Q: What does DFT (PBEsol) give for carbon replacing aluminum (C_Al) in AuAl2 in Fm-3m (remark: not checked against measurements)?
A: The formation energy relative to that of C's most stable site (extreme Au-rich limit, where a native defect costs no energy) is 1.60 eV, the formation energy relative to that of C's most stable site (extreme Al-rich limit, where a native defect costs no energy) is 3.73 eV and the formation energy relative to that of C's most stable site (chemical potentials midway between their two extremes) is 2.42 eV.

Q: What does hybrid DFT (HSE06) give for Cl on N's site in BN in F-43m (charge +2) (remark: from a small supercell, whose images affect the defect strongly)?
A: The on-site force constant of Cl (in any direction) is 29.2 eV/Å².

Q: What does hybrid DFT (HSE06) give for interstitial nitrogen (N_i) in rhombohedral InSe (with the pure elements as reservoirs) (remark: a lower state may be missing; not checked against measurements)?
A: The formation energy with Fermi level in mid gap is 2.73 eV, the most stable charge with Fermi level in mid gap is -1 e, the formation energy with Fermi level at valence band top (charge +1) is 2.94 eV, the formation energy with Fermi level at valence band top (charge 0) is 2.97 eV and the formation energy with Fermi level at valence band top (charge -1) is 3.31 eV.

Q: What does PBE0-D3(BJ)//ωB97M-V give for the gas-phase reaction MoHBr3 → MoBr2 + HBr (remark: not checked against measurements; the products need a change of spin)?
A: The activation enthalpy at 298 K (one step) is 252.8 kJ/mol.

Q: What does r²SCAN ΔSCF on r²SCAN+rVV10 geometries give for a Hf atom (in C4H11HfO3; bonded to 3 O, and to 2 O of the surface) of the adsorbed product of the step O-Hf(OEt)3* + H2O → O-Hf(OH)(OEt)2* + EtOH (earlier: Hf(OEt)4 monomer binds at O-H and loses OEt as EtOH) on OH-terminated α-cristobalite SiO2(101) bearing 4.9 single Si–OH groups per square nanometer (coverage 0.61 per nm²) (remark: its lab check passed, but had no case like this; its calibration, in a metal, may not carry over; the product may have lower forms; less sure for a transition metal in a compound)?
A: The core-level Hf 4f7/2 binding energy (from the vacuum level of the adsorbate-free surface, calibrated to one measured line) is 22.26 eV.

Task: estimate the rev-vdW-DF2//r²SCAN+rVV10 result for SiMe3(NHSiMe3) adsorbed on bare monoclinic WO3(001) (coverage 0.92 per nm², reacted: split into Si2C5H16N (on O) and CH3O (with O from the surface, unbound), 1 Si-C bond opened) (remark: not checked against measurements; electrons probably enter the slab's conduction band, so it's sensitive to the cell and method; other products may be lower).
Answer: reactive adsorption energy from the gas (negative if exothermic) -1.42 eV

Task: estimate the harmonic transition-state theory on optB88-vdW//rev-vdW-DF2 result for the elementary step SiHF2* → SiHF* + F* at the Ni/Si-terminated (111) surface of NiSi (remark: the same calculation in rev-vdW-DF2 missed its lab check on barriers; the saddle has no imaginary mode on a rigid slab).
Answer: log10 of the forward rate constant in s⁻¹ (200 °C) 5.7, log10 of the forward rate constant in s⁻¹ (300 °C) 6.8, log10 of the forward rate constant in s⁻¹ (400 °C) 7.6 and log10 of the backward rate constant in s⁻¹ (300 °C, per site at unit coverages) 4.2

Q: What does DFT (r2SCAN) give for interstitial H (charge -1) in amorphous gallium zinc oxide with an atomic Ga:Zn ratio of 1:5 (remark: not checked against measurements; a learned potential made the glass; without the cell's charged background, about 0.2 eV higher per unit of positive charge; with the core hole its sign may differ; some sites include a lasting rearrangement of the glass; most sites probably have a lower form)?
A: The initial-state O 1s binding-energy shift (averaged over the O within 4 Å of the defect, relative to the same atoms without it, mean over 8 sites) is -0.15 eV, the initial-state O 1s binding-energy shift (averaged over the O within 4 Å of the defect, relative to the same atoms without it, lowest of 8 sites) is -0.24 eV and the initial-state O 1s binding-energy shift (averaged over the O within 4 Å of the defect, relative to the same atoms without it, highest of 8 sites) is -0.06 eV.

Q: What does CCSD(T)//PBE0-D3(BJ) give for the gas-phase reaction RuF3 + NH3 → RuF2(NH2) + HF (remark: not checked against measurements; the saddle lies below the separated products; the reactants first form a complex; the products need a change of spin; the barrier from the reactants' complex may be much higher)?
A: The activation enthalpy at 298 K (one step, from separated reactants) is -51.5 kJ/mol.

Q: What does LAK on r²SCAN geometries give for a Ga atom (bonded to 4 O; to 5 O without the defect; 2.37 Å from the defect) at interstitial H (charge -1; as H on metal; nearest metals Zn at 1.6 Å, Ga at 2.4 Å, Ga at 2.6 Å, Zn at 3.3 Å and Zn at 3.4 Å) in InGaZnO4 (amorphous, quench rate = 270 K/ps) (remark: such values missed their lab check; a learned potential made the glass; usually not the lowest form at this charge; includes a lasting rearrangement of the glass)?
A: The quadrupole coupling C_Q of ⁷¹Ga is -20.6 MHz.

Task: estimate the PBE0-D3(BJ)//ωB97X-D3(BJ) result for gaseous ZrCl2(NH2)2 (name: diamidodichlorozirconium) (remark: not checked against measurements).
Answer: vertical ionization energy 9.68 eV, adiabatic ionization energy 8.91 eV, adiabatic electron affinity 0.46 eV and anion vertical detachment energy 1.08 eV

Q: What does optB88-vdW//rev-vdW-DF2 give for the surface reaction CHOH_ads → CH_ads + OH_ads on CoSi2(111), Si termination (remark: the same calculation in rev-vdW-DF2 missed its lab check)?
A: The activation barrier from the adsorbed reactant is 0.43 eV.

Q: What does ωB97M-V with measured sublimation enthalpies give for the reaction 2 MoOCl4(g) + 3/2 Si2H6(g) → Mo(s) + MoO2Cl2(g) + 3 SiCl2(g) + 9/2 H2(g) (remark: this method missed its lab check)?
A: The reaction enthalpy at 298 K is -2.06 eV.

Q: What does r²SCAN molecular dynamics give for one impact of a neutral 48 eV Ar atom on graphite(0001) surface (incident along the normal, aimed at a point 0.1 Å from the middle of the widest gap between the top atoms, on a line that passes 1.32 Å from C at the top and 1.36 Å from C at the top, slab at 0 K) (remark: one trajectory, not a mean)?
A: The greatest depth of the Ar (below the host's highest atom, negative above it) is -0.21 Å, the closest approach of the projectile to any C atom is 1.73 Å and the greatest recoil energy of any of the slab's C atoms is 3.67 eV.

Task: estimate the PBE0-D3(BJ)//ωB97X-D3(BJ) result for the gas-phase dissociative ionization e⁻ + ZnEt2(PMe3) → ZnEt2 + PMe3⁺ + 2 e⁻ (remark: not checked against measurements).
Answer: thermochemical threshold energy at 0 K 7.98 eV

Task: estimate the transition-state theory on optB88-vdW//r²SCAN+rVV10 result for the reaction Hf(NEtMe)4 → C12H31HfN4* + H* (by C-H scission; Hf(NEtMe)4 = tetrakis(ethylmethylamido)hafnium) at a full inhibitor layer of ethanol (bound by EtOH → C2H5O* + ½ H2; 6.7 per nm²) on bare W(110) surface (1.48 nm² cell, gas at 10 Pa) (remark: not checked against measurements; an unconfirmed saddle; assumes that the H is carried off; the inhibitors move aside, over an unknown barrier; with estimated vibrations).
Answer: log10 of the net rate per site in s⁻¹, ignoring competing reactions (150 °C) -26.1, log10 of the net rate per site in s⁻¹, ignoring competing reactions (250 °C) -22.5 and log10 of the net rate per site in s⁻¹, ignoring competing reactions (350 °C) -20.0

Task: estimate the r²SCAN+rVV10 result for a Xe atom (bonded to Ir of the surface) of reacted XeF2 (split into Xe (on Ir) and 2 × F (on Ir)) on pristine Ir(111) (coverage 0.98 per nm²) (remark: other products may be lower).
Answer: bond length Xe-Ir (to the surface) 3.01 Å and height above the adsorbate-free surface's top heavy atom 3.0 Å

Task: estimate the a mean-field microkinetic model on rev-vdW-DF2 (worse than guessing on published processes) result for thermal ALD of Ru on Ru(0001) from RuH2(PF3)4, then O2, then NH3 (doses: 10 Pa for 2 s then 100 Pa for 10 s then 100 Pa for 10 s, with 5 s purges) (remark: this model missed its lab check; no growth of Ru, with solid RuO2 favoured; that may be false, as this functional puts deposition too far uphill).
Answer: net Ru growth per cycle (300 °C) 0.052 atoms/nm² and net Ru growth per cycle (400 °C) 0.036 atoms/nm²

Q: What does a collision-limit estimate on r²SCAN-D4//PBE0-D3(BJ) give for the gas-phase reaction Ru(C2H4)(CO)4 → Ru(C2H4)(CO)3 + CO (remark: not checked against measurements)?
A: The log10 of an upper bound on the high-pressure rate constant in s⁻¹ (200 °C) is 1.7, the log10 of an upper bound on the high-pressure rate constant in s⁻¹ (300 °C) is 4.6 and the log10 of an upper bound on the high-pressure rate constant in s⁻¹ (400 °C) is 6.7.

Q: What does hybrid DFT (HSE06) give for antimony replacing magnesium (Sb_Mg) in tetragonal MgF2?
A: The distance from the Sb atom to its nearest neighbour, F (charge +3) is 1.88 Å, the displacement of the Sb atom from the lattice site (charge +3) is 0.01 Å, the distance from the Sb atom to its nearest neighbour, F (charge +2) is 2.02 Å, the displacement of the Sb atom from the lattice site (charge +2) is 0.01 Å, the distance from the Sb atom to its nearest neighbour, F (charge +1) is 2.14 Å and the displacement of the Sb atom from the lattice site (charge +1) is 0.14 Å.

Q: What does ωB97M-V without VV10//ωB97X-D3(BJ) give for gaseous ZrCpF (name: (cyclopentadienyl)fluorozirconium)?
A: The dipole moment is 2.63 D.

Q: What does DFT (PBEsol) give for LuMo6S8 in R-3 (r2SCAN structure)?
A: The mean Fermi velocity is 2.14 ×10⁵ m/s.

Q: What does DFT-LDA give for wurtzite AlN with Ca on 25% of the cation sites and Ta on 12.5% of the cation sites (stress-free, one quasi-random Al30Ca12Ta6N48 cell) (remark: the same calculation in r2SCAN+rVV10 missed its lab check)?
A: The optical permittivity perpendicular to c is 5.56 and the optical permittivity along c is 5.82.

Task: estimate the ωB97M-V/C-PCM//B3LYP-D4 result for the aqueous oxidation of the Si-Si bond of SiF-Si at a corner of a ten-atom cage cut from silicon and capped with H, as on a (111) face (a cluster model of silicon) by H2O2 (3 further explicit waters, etchant at 1 mol/L, multistep oxidation) (remark: this method missed its lab check; the change with temperature is unreliable).
Answer: log10 of the Eyring rate per bond in s⁻¹ (80 °C, 1 mol/L of etchant) -3.1

Task: estimate the scalar-relativistic MP2 result for an isolated pair of neutral C and Y atoms (lowest electronic state found, relative to the separate atoms) (remark: not checked against measurements).
Answer: interaction energy (0.125 Å apart) 10892.0 eV, interaction energy (0.15 Å apart) 7855.7 eV, interaction energy (0.2 Å apart) 4570.0 eV, interaction energy (0.25 Å apart) 2966.0 eV, interaction energy (0.3 Å apart) 2000.6 eV and interaction energy (0.35 Å apart) 1373.9 eV

Q: What does scalar-relativistic PBE0 give for an isolated pair of neutral Nb and Xe atoms (lowest electronic state found, relative to the separate atoms) (remark: not checked against measurements)?
A: The interaction energy (2.4 Å apart) is 0.926 eV, the interaction energy (2.6 Å apart) is 0.234 eV, the interaction energy (2.8 Å apart) is -0.013 eV and the interaction energy (3 Å apart) is -0.077 eV.

Q: What does HSE06 on r²SCAN+rVV10 geometries give for germanium-doped ZrO2 in the polar Pca2_1 phase, Ge on 6.25% of cation sites ((111) film at 0% biaxial strain, one quasi-random Zr30Ge2O64 cell) (remark: not checked against measurements)?
A: The calculated band gap (counting any defect levels) is 5.45 eV.

Q: What does CCSD(T)//ωB97X-D3(BJ) give for gaseous AlMe(NH3) (name: ammine(methyl)aluminium) (remark: not checked against measurements)?
A: The vertical ionization energy is 6.64 eV and the adiabatic ionization energy is 6.35 eV.

Task: estimate the DFT (r2SCAN) result for polar Pca2₁ Hf0.5Zr0.5O2 containing Mg on 6.25% of cation sites together with compensating O-site vacancies on 3.12% of O sites ((111) film at 0% biaxial strain, one quasi-random Hf15Zr15Mg2O62 cell, single domain, axis 1 the long one and 3 along the polarization as counted from fluorite) (remark: not checked against measurements).
Answer: elastic constant C11 338 GPa, elastic constant C22 381 GPa, elastic constant C33 391 GPa, elastic constant C23 129 GPa, elastic constant C13 103 GPa and elastic constant C12 131 GPa

Task: estimate the r²SCAN+rVV10 result for a 3-monolayer-thick WSe2 film stacked AbA/BcB/CbC from bottom to top (sites lettered from the bottom, anions in capitals) (remark: not checked against measurements).
Answer: share of the conduction band minimum on layer 2 from the bottom 46 % and share of the conduction band minimum on layer 3 from the bottom 26 %

Task: estimate the transition-state theory on HSE06-D3(BJ)//r²SCAN+rVV10 result for the reaction N-H* + MoCl5 → N-MoCl4* + HCl at a full inhibitor layer of pivalic acid (bound by tBuCOOH + NH2* → C5H9O2* + NH3; 3.4 per nm²), less one molecule per cell, on amorphous Si3N4 with surface densities of 4.3 NH2 and 4.3 NH per nm² (1.16 nm² cell, gas at 10 Pa) (remark: not checked against measurements; from a constrained structure, not a true saddle; its edge-sharing tetrahedra may be unusually reactive; one patch of a glass that a learned potential made; the slab has a lower form; the true top may be higher; with estimated vibrations).
Answer: Arrhenius activation energy of the reaction from the adsorbed state (400 °C) 0.37 eV, log10 of the rate constant of the reaction from the adsorbed state in s⁻¹ (400 °C) 10.5 and log10 of the reaction probability per collision (400 °C) -0.6

Q: What does DFT (r2SCAN) give for Sb on Al's site in α-Al2O3 in R-3c (charge +2)?
A: The Bader charge of O (mean over 3 atoms 1.9 Å from the defect's centre) is -1.49 e, the Bader charge of O (mean over 3 atoms 2.0 Å from the defect's centre) is -1.53 e, the Bader charge of Al (one atom 2.8 Å from the defect's centre) is 2.50 e, the Bader charge of Al (mean over 3 atoms 2.9 Å from the defect's centre) is 2.51 e, the Bader charge of O (mean over 3 atoms 3.2 Å from the defect's centre) is -1.67 e and the Bader charge of Al (mean over 2 atoms 3.3 Å from the defect's centre) is 2.51 e.